With r²SCAN+rVV10, we obtain for Zr<sub>2</sub>Mn<sub>4</sub>ZnN<sub>2</sub> [I4mm] a largest atom-resolved magnetic moment of 3.65 μ_B, a magnetisation μ<sub>0M</sub> of 0.00 T and an abs(P(E<sub>F</sub>)) of 0.0 %.